DFT results

ZrCuGeAs (P4/nmm), Ag substituting for Cu, 1 in 8 by SG4 -> density of electronic states g(E) within roughly 0.4 eV on either side of the Fermi level 0.200 states/eV per atom
D022 niobium trialuminide, Mg$_{Al}$ center (site 1 of 2), 1 in 27 by HISS -> density of electronic states g(E) within roughly 0.4 eV on either side of the Fermi level 0.169 states/eV per atom
hexagonal Ni$_{2}$Ge (dinickel germanide) (P6$_{3}$/mmc), Bi$_{Ge}$ center, 1 in 12 by PBEsol -> density of electronic states g(E) within roughly 0.4 eV on either side of the Fermi level 0.590 states/eV per atom
cubic ordered FeGa$_{0.5}$Al$_{0.5}$ (Pm$\bar{3}$m) by PBEsol -> density of electronic states g(E) within roughly 0.4 eV on either side of the Fermi level 1.120 states/eV per atom, electron spin polarization in an energy window around E$_{F}$ -57.72 %, largest local magnetic moment (spin contribution) 0.709 Bohr magnetons
hexagonal Nb$_{2}$RhV$_{3}$ (P6$_{3}$/mmc), Ta$_{Nb}$ center, 1 in 12 by BEEF-vdW -> density of electronic states g(E) within roughly 0.4 eV on either side of the Fermi level 1.111 states/eV per atom
rhombohedral AgIr$_{3}$Sc$_{4}$ (R$\bar{3}$m), Ag$_{Ir}^{0}$ center (14-fold site), 32-atom cell by PBEsol -> density of electronic states g(E) within roughly 0.4 eV on either side of the Fermi level 0.493 states/eV per atom
orthorhombic Co$_{5}$MoTi$_{6}$ (Immm) by PBEsol -> density of electronic states g(E) within roughly 0.4 eV on either side of the Fermi level 0.900 states/eV per atom, electron spin polarization in an energy window around E$_{F}$ 12.21 %, arithmetic mean of the Voigt and Reuss shear moduli 70.25 GPa, E$_{Hill}$ 187.2 GPa, largest local magnetic moment (spin contribution) 0.618 Bohr magnetons, Poisson's ratio (Hill) 0.332
YbCr4Al8 (I4/mmm) by LDA -> density of electronic states g(E) within roughly 0.4 eV on either side of the Fermi level 0.791 states/eV per atom
tetragonal PdPt$_{6}$Sn (P4/mmm) by LDA (VWN) -> density of electronic states g(E) within roughly 0.4 eV on either side of the Fermi level 1.023 states/eV per atom
AgS2 (Pa-3) by LDA -> density of electronic states g(E) within roughly 0.4 eV on either side of the Fermi level 0.446 states/eV per atom
tetragonal MnS$_{4}$Yb$_{2}$ (I4$_{1}$/amd), P$_{S}$ center, 1 in 16 by r2SCAN (remark: 4f moments left out) -> density of electronic states g(E) within roughly 0.4 eV on either side of the Fermi level 0.131 states/eV per atom, electron spin polarization in an energy window around E$_{F}$ 95.13 %, cell spin magnetic moment 19 Bohr magnetons, largest local magnetic moment (spin contribution) 4.353 Bohr magnetons
orthorhombic Au$_{2}$MgSc$_{3}$ (Pmc2$_{1}$), Pb$_{Mg}$ center, 1 in 4 by HSEsol -> density of electronic states g(E) within roughly 0.4 eV on either side of the Fermi level 0.437 states/eV per atom